| Crystal | Symmetry | Case | Method | Remark | Result | observed |
|---|---|---|---|---|---|---|
| cubic SnK$_2$I$_6$ | - | - | PBEsol | - | lowest Γ-point phonon frequency excluding acoustic modes (imaginary reported as negative) -32.54 cm^-1 | - |
| Pt7Co | Fm-3m | - | HISS | doubtful | lowest Γ-point phonon frequency excluding acoustic modes (imaginary reported as negative) 85.99 cm^-1 | - |
| C12H24MnN6O2S4 | P21/c | at 4 GPa | r²SCAN+D3(BJ) | - | lowest Γ-point phonon frequency excluding acoustic modes (imaginary reported as negative) 46.47 cm^-1 | - |
| Au$_3$AgCo$_3$ | I4mm | - | PET-OMat-S (machine-learned potential) | - | lowest Γ-point phonon frequency excluding acoustic modes (imaginary reported as negative) 44.17 cm^-1 | - |
| Al$_2$Ir$_3$Nb | P4/mmm | - | SG4 | - | lowest Γ-point phonon frequency excluding acoustic modes (imaginary reported as negative) 95.99 cm^-1 | - |
| Pd$_3$Ir$_4$V | I4/mmm | - | HSE06 | - | lowest Γ-point phonon frequency excluding acoustic modes (imaginary reported as negative) 94.00 cm^-1 | - |
| BiCuAg | I4/mmm | - | LDA | - | lowest Γ-point phonon frequency excluding acoustic modes (imaginary reported as negative) 40.42 cm^-1 | - |
| Nb$_2$C | P$\bar{3}$m1 | - | rev-vdW-DF2 | - | lowest Γ-point phonon frequency excluding acoustic modes (imaginary reported as negative) 153.1 cm^-1 | - |
| Cr$_8$VTaHf$_2$ | P$\bar{4}$m2 | - | PBEsol | - | lowest Γ-point phonon frequency excluding acoustic modes (imaginary reported as negative) 117.2 cm^-1 | - |
| PdCo$_3$ | Imm2 | - | EAM (force field) | - | lowest Γ-point phonon frequency excluding acoustic modes (imaginary reported as negative) 108.6 cm^-1 | - |
| Al$_2$AgAsSe$_2$ | I$\bar{4}$m2 | - | WC | - | lowest Γ-point phonon frequency excluding acoustic modes (imaginary reported as negative) 37.04 cm^-1 | - |
| Zn8Se5STe2 | F222 | - | PET-MAD-S 1.6 (machine-learned potential) | - | lowest Γ-point phonon frequency excluding acoustic modes (imaginary reported as negative) -87.04 cm^-1 | - |
| Ta5Ga2C3 | R-3m | - | PET-OMat-S (machine-learned potential) | - | lowest Γ-point phonon frequency excluding acoustic modes (imaginary reported as negative) 52.31 cm^-1 | - |
| SrCuMnGe2 | I-4m2 | - | HSEsol | - | lowest Γ-point phonon frequency excluding acoustic modes (imaginary reported as negative) 81.97 cm^-1 | - |
| orthorhombic CaCl$_2$ | Pnnm | - | PBEsol | - | lowest Γ-point phonon frequency excluding acoustic modes (imaginary reported as negative) 44.47 cm^-1; relative permittivity ε$_r$ (electronic contribution, averaged over directions) 2.886; directionally averaged long-wavelength refractive index 1.699 | refractive index 1.605 (hydrophilite, at 589 nm) |
| TiS$_2$ | - | 2D form, +1% biaxial strain in its plane | r2SCAN | - | lowest Γ-point phonon frequency excluding acoustic modes (imaginary reported as negative) 131.1 cm^-1 | - |
| CaAg4P2 | Cmmm | - | PET-MAD-S 1.6 (machine-learned potential) | - | lowest Γ-point phonon frequency excluding acoustic modes (imaginary reported as negative) 67.62 cm^-1 | - |
| wurtzite CdS | - | - | PBEsol | - | lowest Γ-point phonon frequency excluding acoustic modes (imaginary reported as negative) 44.11 cm^-1 | - |
| AuScTe2 | I-42d | - | SevenNet-l3i5 (machine-learned potential) | - | lowest Γ-point phonon frequency excluding acoustic modes (imaginary reported as negative) 18.10 cm^-1 | - |
| Ba$_5$As$_2$OTe | P4/mmm | - | PBEsol | doubtful: two programs disagree under PBEsol | lowest Γ-point phonon frequency excluding acoustic modes (imaginary reported as negative) -50.40 cm^-1 | - |
| CBrN | I4mm | - | HSE06+D3 | - | lowest Γ-point phonon frequency excluding acoustic modes (imaginary reported as negative) 124.4 cm^-1 | - |
| PbSrH$_6$ | R$\bar{3}$ | - | LDA | doubtful | lowest Γ-point phonon frequency excluding acoustic modes (imaginary reported as negative) 96.22 cm^-1 | - |
| Ti7Mn2 | C2/m | - | SevenNet-l3i5 (machine-learned potential) | - | lowest Γ-point phonon frequency excluding acoustic modes (imaginary reported as negative) 52.89 cm^-1 | - |
| ZnHgCd$_4$Se$_6$ | P3m1 | - | PBEsol | - | lowest Γ-point phonon frequency excluding acoustic modes (imaginary reported as negative) 18.26 cm^-1 | - |